Simulation summary

formula & space group & case & functional & remark & result \\
\hline
dangling bond on a silicon atom with two Si and one O nearest neighbors, in the vicinity of the interface of the Si(001)/SiO$_{2}$/ZrO$_{2}$ stack & - & 0.5 Å from the bottom SiO$_{2}$/Si(001) interface (interface 4), on the Si side & HISS & one site in one model; the same calculation in HSE06 failed its lab check & transition level above valence band of Si (+1/0) 0.37 eV \\
wurtzite AlN & P63mc & H on N's site & DD-RSH-CAM & - & transition level above valence band (+2/0) 3.82 eV; transition level below conduction band (+2/0) 2.58 eV; transition level above valence band (0/-1) 5.51 eV; transition level below conduction band (0/-1) 0.88 eV; transition level above valence band (-1/-2) 5.84 eV; transition level below conduction band (-1/-2) 0.55 eV \\
pseudomorphic V on monolayer MoS2 & - & 2 monolayers & r2SCAN+rVV10 & - & work function 3.47 eV; shortest distance from the first layer to substrate S 2.38 Å; Bader charge per atom of the first layer 0.50 e; magnitude of the top layer's Hirshfeld spin moment per atom 2.64 μB; top layer's d-band centre relative to the Fermi level 0.80 eV \\
the reaction NH3* + I* → NH2* + HI* on Co/Si-terminated CoSi(100) & - & - & RPBE//rev-vdW-DF2 & - & activation barrier from the separately adsorbed reactants 1.49 eV \\
free-standing (011) slab of monoclinic (P21/c) Hf$_{0.5}$Zr$_{0.5}$O$_{2}$ with 8 cation layers & - & interleaved Hf and Zr planes, each face modified by 2 replacement(s) of one O with 2 F per 38 Å² cell & r2SCAN on r2SCAN+rVV10 geometries & not checked against measurements & surface energy (mean of both faces, relative to the crystal and free HF and H2O at 0 K) -0.5 J/m2; energy relative to the bulk monoclinic (P21/c) phase and free HF and H2O at 0 K -156.8 meV per cation; energy change from the bare film (per O replaced by 2 F, taking up HF and giving off H2O, negative if favorable) -2.582 eV; magnitude of the difference between its faces' vacuum levels 0.00 eV \\
dissociation of adsorbed CH$_{3}$C(CH)NC(CH$_{3}$)NC(CH$_{2}$)CH$_{2}$ into adsorbed CH$_{3}$C(C)NC(CH$_{3}$)NC(CH$_{2}$)CH$_{2}$ and H on Cu(111) & - & - & harmonic transition-state theory on r2SCAN+rVV10//rev-vdW-DF2 & the same calculation in rev-vdW-DF2 missed its lab check on barriers & log10 of the forward rate constant in s⁻¹ (200 °C) -3.2; log10 of the forward rate constant in s⁻¹ (300 °C) -0.3; log10 of the forward rate constant in s⁻¹ (400 °C) 1.7; log10 of the backward rate constant in s⁻¹ (300 °C, per site at unit coverages) 6.6 \\
I overlayer of adatoms on Si-terminated NiSi$_{2}$(111) & - & in-plane cell area 1.15 nm² & harmonic free energies on rev-vdW-DF2 & not checked against measurements; rough, and ignores reactions & equilibrium coverage (400 °C, under 10 Pa of I2) 6.1 per nm² \\
cubic Y$_{2}$O$_{3}$ & - & N–H complex ($\mathrm{N_{O}}$–$\mathrm{H_{i}}$), ground-state configuration in each charge state & r²SCAN & the pair may not be bound; not checked against measurements & lowest principal value of the elastic dipole (positive if it expands the crystal) (charge -2, Fermi level at the valence band top) 5.3 eV; middle principal value of the elastic dipole (positive if it expands the crystal) (charge -2, Fermi level at the valence band top) 7.9 eV; highest principal value of the elastic dipole (positive if it expands the crystal) (charge -2, Fermi level at the valence band top) 9.8 eV \\
monoclinic polymorph of ZrO$_{2}$ (space group P21/c) & - & variable-cell relaxation to zero stress & HSE06 on r2SCAN+rVV10 geometries & - & computed band gap 5.2 eV \\
polar orthorhombic (Pca21) ZrO$_{2}$ with Ca on 3.12% of the cation sites and compensating vacancies on 1.56% of the O sites & - & epitaxially strained to the (001) plane of the polar phase at +3% biaxial strain, in its own lowest-energy orientation, single Zr$_{31}$CaO$_{63}$ SQS & r2SCAN+rVV10 & - & effective coordination number of Ca 5.9; mean bond length of Ca 2.327 Å; effective coordination number of Zr 6.4; mean bond length of Zr 2.151 Å; effective coordination number of O 3.3; mean bond length of O 2.153 Å \\
alpha-Al$_{2}$O$_{3}$ & - & C–Si complex ($\mathrm{C_{Al}}$–$\mathrm{Si_{Al}}$), charge 0, C3 symmetry, local vibrational mode: the only one & r²SCAN & its lab check passed, but had no case like this & harmonic wavenumber 978 cm-1; harmonic wavenumber (¹³C in place of ¹²C at the defect's C) 950 cm-1 \\
trigonal Ta$_{2}$C & P$\bar{3}$m1 & interstitial H, H$_{2}$ partial pressure of 1 bar, provided no compound precipitates & r²SCAN & not checked against measurements; beyond the dilute limit, so only a formal value & log10 of the solubility in H atoms per host atom (100 °C) -1.5 \\
clean p(2×2)-reconstructed Si$_{0.5}$Ge$_{0.5}$(100) surface with asymmetric dimers & - & I atom (in H2ISi; bonded to Si, and to Si of the surface) of reacted SiH2I2 (split into H2ISi (on Ge and Si) and I (on Si)), at a coverage of 0.82/nm² & HSE06 ΔSCF on r2SCAN+rVV10 geometries & its lab check passed, but had no case like this; one random arrangement of the alloy; other products may be lower & core-level I 3d5/2 binding energy (from the vacuum level of the adsorbate-free surface, calibrated to one measured line) 625.67 eV \\
4H-SiC & - & interstitial Ti, 4H polytype, charge +3, spin 1/2, about Cs symmetry, nucleus: C with 4 Si at 1.84 to 1.89 Å, 3.92 Å from the atom with the most spin & r2SCAN on HSE06 geometries & a mean over unlike nuclei or directions; in a test radical the isotropic part was over 25% off the all-electron value & isotropic ¹³C hyperfine coupling a 12.4 MHz; axial ¹³C hyperfine coupling b (A∥ = a + 2b) 1.35 MHz \\
amorphous indium-gallium oxide (2:1 In:Ga) & - & O atom (bonded to 3 In; 3.55 Å from the defect) at an O vacancy holding one H (charge -1; as H on metal; the missing O was bonded to 3 In and 1 Ga; nearest metals In at 1.7 Å, Ga at 2.2 Å, In at 2.2 Å, Ga at 2.5 Å and Ga at 3.5 Å) & LAK on r2SCAN geometries & such values missed their lab check; a learned potential made the glass; metals trap two of the electrons, and in HSE06 such forms are almost never as stable as charge +1; the sign means little, as η is near 1 & quadrupole coupling C_Q of ¹⁷O 2.99 MHz \\
tetragonal (P42/nmc) HfO2 with Ba on 3.12% of the cation sites and compensating vacancies on 1.56% of the O sites & - & clamped to the polar phase's (111) plane at +1% biaxial strain, in its own lowest orientation, one quasi-random Hf31BaO63 cell & r²SCAN & the same calculation in r2SCAN+rVV10 missed its lab check; the tetragonal cell is distorted, and is tetragonal only on average & energy relative to the polar Pca21 film 50.2 meV per formula unit \\
reaction Cu(hfac)2* → Cu(CF3C(O)CC(CF3)O)(hfac)* + H* on Al-terminated θ-CuAl2(001) precovered with 21.9 Cu per nm² & - & 1.83 nm² cell, hfac: hexafluoroacetylacetonate & RPBE//rev-vdW-DF2 & the surface itself rearranges; the layer rearranges into a lower form than its reference; it may split as it lands; counts from the reactant's rearranged layer; the layer is metastable & activation barrier from the adsorbed reactant 2.14 eV \\
gaseous TaCl4(OMe) & - & - & PBE0-D3(BJ) & - & dipole moment 3.96 D; HOMO energy -8.66 eV; computed HOMO-LUMO gap 6.05 eV; zero-point energy 124.4 kJ/mol; standard entropy at 298 K 446 J/(mol K); harmonic wavenumber of the strongest infrared band 1209 cm-1 \\
SiH$_{4}$ adsorbed on the hydroxylated monoclinic HfO$_{2}$ (001) surface (7.6 bridging OH/nm²) & - & coverage 0.95 × 10¹⁴ cm⁻², molecular state & HSE06-D3//r2SCAN+rVV10 & not checked against measurements & adsorption energy (negative if bound) -0.40 eV \\
a-InGaZnO$_{4}$ obtained at a quenching rate of 270 K ps⁻¹ & - & O atom (bonded to 2 In and 2 Ga; 2.54 Å from the defect) at an O vacancy holding one H (charge +1; as H on metal; the missing O was bonded to 2 In and 2 Ga; nearest metals Ga at 1.9 Å, In at 2.2 Å, Ga at 2.6 Å, In at 2.8 Å and In at 3.5 Å) & r²SCAN & not checked against measurements; a learned potential made the glass; without the cell's charged background, about 0.2 eV higher per unit of positive charge; with the core hole its sign may differ & initial-state O 1s binding-energy shift (relative to its element's mean in the defect-free film) -0.02 eV; initial-state O 1s binding-energy shift (relative to the same atom without the defect) -0.17 eV \\
clean (110) facet of W & - & MoCl5 adsorbed on a full inhibitor layer of trimethylamine (bound by NMe3 → C3H8N* + ½ H2; 3.4 per nm²), lateral cell area 1.48 nm², under 10 Pa of gas & transition-state theory on r2SCAN+rVV10 & not checked against measurements; with estimated vibrations & log10 of the equilibrium fractional coverage by the intact molecule, ignoring reactions (400 °C) 0.0 \\
scandium-doped TiO$_{2}$ in the rutile phase (3 Sc replacing Ti, 1 Sc interstitial, 12-f.u. cell) & - & lowest-energy arrangement identified, unstressed, P1, a ≤ b in the ideal rutile setting, single-domain constant-strain response at 0 K & LDA & the same calculation in r2SCAN+rVV10 missed its lab check; the rutile cell can't hold a distortion that may lower it; undoped rutile TiO2 comes out much too soft & lowest principal static permittivity 45.0; middle principal static permittivity 53.4; highest principal static permittivity 79.0 \\
Ga vacancy near the interface of amorphous SiO2 on amorphous InGaZnO4 (model 2) & - & 2.4 angstroms inside the InGaZnO$_{4}$ (amorphous) from interface 1 & HISS & one site in one model; a metastable level in HSE06; the defect moves or rebonds away from this site; includes a wider rearrangement of the stack; the same calculation in HSE06 missed its lab check & transition level above valence band of amorphous InGaZnO4 (+1/0) 2.45 eV; transition level above valence band of amorphous InGaZnO4 (0/-1) 2.23 eV; transition level above valence band of amorphous InGaZnO4 (-2/-3) 1.86 eV \\
amorphous oxide with a metal composition of In:Ga:Zn = 1:1:4 & - & O atom (bonded to 1 Ga and 3 Zn; 2.90 Å from the defect) at interstitial H (charge -1; as a hydroxyl; nearest metals Zn at 2.5 Å, Zn at 2.6 Å, In at 2.7 Å, In at 2.8 Å and Zn at 2.9 Å) & LAK on r2SCAN geometries & such values missed their lab check; a learned potential made the glass; it may ionize in a larger cell; metals trap two of the electrons, and in HSE06 such forms are almost never as stable as charge +1 & quadrupole coupling C_Q of ¹⁷O 2.39 MHz \\
tetragonal Sn$_{2}$ZnLu & P4/nmm & r2SCAN-relaxed structure & PBEsol & - & mean Fermi velocity 8.34 ×10⁵ m/s \\
a-In-Ga-Zn-O (In:Ga:Zn = 4:1:1) containing an O_i defect & - & at a site where it rests at charge 0 as a peroxide ion, with O bonded to Ga at 1.94 Å, Zn at 2.11 Å, In at 2.47 Å, and O bonded to In at 2.25 Å, In at 2.29 Å & r²SCAN & a learned potential made the glass; not checked against measurements, and a related check on crystals missed; the RPA puts such levels lower in energy; one site in one model & transition level below conduction band (0/-2) 0.54 eV \\
H$_{3}$PO$_{4}$-assisted hydrolysis of the Si–O bond in Si(OH)$_{3}$-OSn(OH)$_{3}$ (tin silicate cluster model) in aqueous solution & - & 3 additional explicit water molecules, 1 M etchant, associative mechanism & r2SCAN-D4/SMD//B3LYP-D4 & this method missed its lab check; the metal has fewer neighbors than in many solids, so may react far more easily than its film; the metal may hold too few waters; forms with a further bridge, which can be much lower, were left out & Gibbs energy barrier at 25 °C (largest rise from the reactants or any minimum reached first) 65.2 kJ/mol; log10 of the Eyring rate per bond in s⁻¹ (25 °C, 1 mol/L of etchant) 1.4 \\
amorphous In-Ga-Zn oxide (In:Ga:Zn = 2:2:1) & - & In atom (bonded to 5 O at 2.05 to 2.27 Å), defect-free, quenched sample 6 & r2SCAN with semicore states & such values missed their lab check, which had only other elements; a learned potential made the glass; the sign means little, as η is near 1 & quadrupole coupling C_Q of ¹¹⁵In -169 MHz \\
2-atom Rh cluster on TiN(111), with a full layer of O in the places of the next N, and H on one O in three & - & non-reacted adsorption configuration & PBEsol & the same calculation in r2SCAN+rVV10 missed its lab check; rests on an intact structure that is metastable against reacting with the surface; an idealized termination & energy of the heaped or upright form less the flat-lying form 0.47 eV \\
CH$_{3}$CH(CH$_{3}$)N* + O* -> CH$_{3}$C(CH$_{3}$)N* + OH* on Ni (111) & - & - & harmonic transition-state theory on r2SCAN+rVV10//rev-vdW-DF2 & the same calculation in rev-vdW-DF2 missed its lab check on barriers & log10 of the forward rate constant in s⁻¹ (200 °C, per site at unit coverages) 2.3; log10 of the forward rate constant in s⁻¹ (300 °C, per site at unit coverages) 4.2; log10 of the forward rate constant in s⁻¹ (400 °C, per site at unit coverages) 5.6; log10 of the backward rate constant in s⁻¹ (300 °C, per site at unit coverages) 1.6 \\
gas-phase reaction SCl → S + Cl & - & - & r2SCAN-D4//PBE0-D3(BJ) & not checked against measurements & bond dissociation enthalpy at 298 K 298.2 kJ/mol \\
isolated neutral Cd–Hg atom pair & - & lowest-energy state found, with respect to the isolated atoms & scalar-relativistic MP2 & not checked against measurements & interaction energy (2.6 Å apart) 0.293 eV; interaction energy (2.8 Å apart) 0.057 eV; interaction energy (3 Å apart) -0.043 eV \\